First-principles data

With DFT (r2SCAN), we obtain for Ge2Si3 (space group C2/m) a cell volume per atom of 21 Å3/atom.